DFT results

cubic strontium zirconate (Pm$\bar{3}$m, No. 221) was studied in PBEsol (remark: doubtful), where its hole mass (harmonic mean over directions) equals 1.236 m_e.
trigonal Y$_3$Sc$_2$AlN$_6$ (P3m1, No. 156) was studied in PBE, where its formation energy equals -1.58 eV/atom.
Within MACE-MPA-0 (machine-learned potential), NaAlH4 (P42/nmc) is found to have a formation energy of -0.14 eV/atom. Experimentally, NaAlH4 (I41/a) has a formation enthalpy of -115.5 kJ/mol (298 K).
Within GFN1-xTB (tight binding), monoclinic Ga$_8$P$_7$Sb (Cm, No. 8) is found to have a lowest optical phonon at the zone centre (negative if imaginary) of 32.43 cm⁻¹.
Within r2SCAN, orthorhombic Ag$_2$PdO$_2$ (Immm, No. 71) (at 8 GPa) is found to have a calculated band gap of 0.30 eV.
Within rSCAN, orthorhombic Si$_3$CGe$_2$ (Imm2, No. 44) (+1.5% biaxial strain in the (001) plane) is found to have a calculated band gap of 0.00 eV.
Within HSE03, BiSbSeTe2 (C2/m) (C2/m order with 67% unlike pairs) (remark: doubtful: the step to a band edge, which was taken from another method's bands, may not hold here) is found to have a calculated band gap of 0.00 eV.
Within PBEsol, YHO2 (Pnma) (on the lattice of ScHO2) is found to have a calculated smallest direct gap of 5.468 eV.
A sheet of SnSe2 (on the lattice of SnS2) was studied in r2SCAN (remark: without LO-TO splitting), where its highest zone-center phonon equals 283 cm-1.
orthorhombic MgCdSSe (Pmm2, No. 25) was studied in PBE (remark: without LO-TO splitting), where its highest zone-center phonon equals 318 cm-1.
Within PET-OMat-S+D3(BJ) (machine-learned potential), hexagonal PbSi$_4$C$_7$ (P$\bar{6}$, No. 174) (+1.5% uniaxial strain along [1-100]) is found to have an energy relative to the unstrained cell of 3.916 meV/atom and a uniaxial stress, positive in tension of 6.504 GPa.
Pb2ZrTiO6 (P4mm) (-1% uniaxial strain along [001]) was studied in HSE03, where its calculated band gap equals 3.50 eV.